Crystal & Case & Theory & Remark & Result \\
\hline
aqueous Al(OH)2(H2O)-NH2 + HCl reaction (Al–N cleavage, AlN cluster model) & 3 additional explicit water molecules, 1 M preassociated etchant, incoming ligand binds to the metal first & DLPNO-CCSD(T)/CBS//B3LYP-D4 plus ωB97M-V/SMD solvation & this method missed its lab check; the change with temperature is unreliable; the metal has fewer neighbors than in many solids, so may react far more easily than its film; the metal may hold too few waters; ωB97M-V's barriers on metals are below measured ones & log10 of the Eyring rate constant per bond (s⁻¹) at 80 °C and 1 M preassociated etchant 6.4 \\
aqueous cleavage of the B-O bond of B(OH)2-OPO(OH)2 (a cluster model of borophosphosilicate glass) by H3PO4 & associative attack at 1 molar etchant, with 3 more water molecules included explicitly & ωB97M-V/C-PCM//B3LYP-D4 & this method missed its lab check; the change with temperature is unreliable; a lower path may exist & lg(k/s⁻¹) per bond from Eyring theory at 80 °C and c(etchant) = 1 mol/L 8.8; lg(k/s⁻¹) per bond from Eyring theory at 160 °C and c(etchant) = 1 mol/L 8.0 \\
the aqueous cleavage of the Si-O bond of Si(C6H5)(OH)2-OSiH3 (a cluster model of a low-k film or a silane's monolayer) by HF & 3 further explicit waters, etchant at 1 mol/L, associative path & LC-ωPBE-D3(BJ)/SMD//B3LYP-D4 & this method missed its lab check; the change with temperature is unreliable & lg(k/s⁻¹) per bond from Eyring theory at 80 °C and c(etchant) = 1 mol/L 3.2 \\
scission of the Si-N bond of Si(NH2)3-NH2 (a Si3N4 model cluster) by HF2⁻ in aqueous solution & associative path, 1 extra explicit water, 1 M etchant & r2SCAN-D4/SMD//B3LYP-D4 & this method missed its lab check; the change with temperature is unreliable; with so few waters the barrier may be far off; ωB97M-V's Si-N barriers are far below those from measured etch rates & lg(k/s⁻¹) per bond from Eyring theory at 80 °C and c(etchant) = 1 mol/L 3.8 \\
reaction of H3O⁺(aq) with the AlN model cluster Al(NH2)2(NH3)-NHAl(NH2)2(NH3) that hydrolyzes the Al–N bond & 3 additional explicit water molecules, 1 M etchant, hydrolysis & PBE0-D3(BJ)/SMD//B3LYP-D4 & this method missed its lab check; the change with temperature is unreliable; the metal has fewer neighbors than in many solids, so may react far more easily than its film; the metal may hold too few waters; ωB97M-V's barriers on metals are below measured ones; forms with a further bridge, which can be much lower, were left out & lg(k/s⁻¹) per bond from Eyring theory at 80 °C and c(etchant) = 1 mol/L 5.1; lg(k/s⁻¹) per bond from Eyring theory at 160 °C and c(etchant) = 1 mol/L 6.6 \\
wet-etch step in which HF(aq) and H3O⁺(aq) together cleave the B-O bond of BF2-OSi(OH)3 (model cluster for borosilicate glass) & extra explicit H2O: 3, etchant: 1 mol/L, preassociated, mechanism: associative & PBE0-D3(BJ)/SMD//B3LYP-D4 & this method missed its lab check; rough, as its top isn't a saddle & log10 of the Eyring rate constant per bond (s⁻¹) at 25 °C and 1 M preassociated etchant 1.2 \\
hydrolytic cleavage of the Si-C bond in aqueous SiF3-CH3 (a cluster representing a low-k OSG dielectric) & A-type (associative) path, +1 explicit H2O, neat water & LC-ωPBE-D3(BJ)/SMD//B3LYP-D4 & this method missed its lab check; the change with temperature is unreliable & lg(k/s⁻¹) per bond from Eyring theory in pure H2O at 80 °C -12.2; lg(k/s⁻¹) per bond from Eyring theory in pure H2O at 160 °C -9.0 \\
aqueous cleavage of the Si-H bond of SiH-H on an edge of a ten-atom cage cut from silicon and capped with H, as on a (100) face (a cluster model of silicon) by HF with H3O⁺ & 3 more waters included explicitly, 1 mol dm⁻³ etchant with its components already associated, proceeds directly with no adduct & PBE0-D3(BJ)/SMD//B3LYP-D4 & this method missed its lab check; the change with temperature is unreliable & log10 of the Eyring rate constant per bond (s⁻¹) at 80 °C and 1 M preassociated etchant -3.1 \\
Si-H bond cleavage in SiH(GeH3)2-H, a SiGe cluster model, by aqueous acid hydrolysis with H3O⁺ & direct reaction in 1 M etchant without forming an adduct, 3 extra explicit solvent waters & ωB97M-V/C-PCM//B3LYP-D4 & this method missed its lab check; the change with temperature is unreliable; probably too high, as the hydronium must stay beside the bond & lg(k/s⁻¹) per bond from Eyring theory at 80 °C and c(etchant) = 1 mol/L -11.0; lg(k/s⁻¹) per bond from Eyring theory at 160 °C and c(etchant) = 1 mol/L -8.3 \\
acid hydrolysis of the Si-O bond in Si(OH)2F-OH by aqueous H3O⁺ & associative attack at 1 molar etchant, with 3 more water molecules included explicitly & DLPNO-CCSD(T)/CBS//B3LYP-D4 plus ωB97M-V/SMD solvation & this method missed its lab check; the change with temperature is unreliable; probably too high, as the hydronium must stay beside the bond & lg(k/s⁻¹) per bond from Eyring theory at 80 °C and c(etchant) = 1 mol/L 1.1; lg(k/s⁻¹) per bond from Eyring theory at 160 °C and c(etchant) = 1 mol/L 1.4 \\
reaction of H3O⁺(aq) with the Ga2O3 model cluster Ga(OH)2(H2O)-OGa(OH)2(H2O) that hydrolyzes the Ga–O bond & 3 additional explicit water molecules, 1 M etchant, hydrolysis & LC-ωPBE-D3(BJ)/SMD//B3LYP-D4 & this method missed its lab check; the change with temperature is unreliable; the metal has fewer neighbors than in many solids, so may react far more easily than its film; the metal may hold too few waters; ωB97M-V's barriers on metals are below measured ones; forms with a further bridge, which can be much lower, were left out & lg(k/s⁻¹) per bond from Eyring theory at 160 °C and c(etchant) = 1 mol/L 5.8 \\
aqueous oxidation of the Si-Si bond of Si(OH)3-SiH2PH2 (a cluster model of phosphorus-doped silicon) by HO2⁻ & 3 additional explicit water molecules, 1 M etchant, stepwise oxidation & ωB97M-V/C-PCM//B3LYP-D4 & this method missed its lab check; the change with temperature is unreliable & lg(k/s⁻¹) per bond from Eyring theory at 80 °C and c(etchant) = 1 mol/L 7.6 \\
aqueous cleavage of the Si-O bond of Si(OH)3-OPO(OH)2 (a cluster model of phosphosilicate glass) by HO2⁻ (keeping its O-O bond) & associative attack at 1 molar etchant, with 3 more water molecules included explicitly & ωB97M-V/C-PCM//B3LYP-D4 & this method missed its lab check; the change with temperature is unreliable & lg(k/s⁻¹) per bond from Eyring theory at 80 °C and c(etchant) = 1 mol/L 2.3 \\
aqueous cleavage of the Si-C bond of Si(OH)2F-CH2SiH3 (a cluster model of SiC or SiCO) by water (helped by ethylenediamine) & associative attack at 1 molar etchant, with 3 more water molecules included explicitly & PBE0-D3(BJ)/SMD//B3LYP-D4 & this method missed its lab check; the change with temperature is unreliable & lg(k/s⁻¹) per bond from Eyring theory at 80 °C and c(etchant) = 1 mol/L -5.4 \\
the aqueous cleavage of the Zr-O bond of ZrF3-OSi(OH)3 (a cluster model of a silicate of Zr) by HF with H3O⁺ & 3 further explicit waters, etchant at 1 mol/L, its parts already together, a path on which the metal first binds the new group & r2SCAN-D4/SMD//B3LYP-D4 & this method missed its lab check; the change with temperature is unreliable; the metal has fewer neighbors than in many solids, so may react far more easily than its film; the metal may hold too few waters; ωB97M-V's barriers on metals are below measured ones; forms with a further bridge, which can be much lower, were left out & log10 of the Eyring rate constant per bond (s⁻¹) at 80 °C and 1 M preassociated etchant 7.9 \\
aqueous cleavage of the Si-C bond of Si(OH)2-CH2 in the ring Si(OH)2CH2(SiH2CH2) (a cluster model of SiC or SiCO) by OH⁻ & associative attack at 1 molar etchant, with 3 more water molecules included explicitly & PBE0-D3(BJ)/SMD//B3LYP-D4 & this method missed its lab check; the change with temperature is unreliable & lg(k/s⁻¹) per bond from Eyring theory at 80 °C and c(etchant) = 1 mol/L 3.8 \\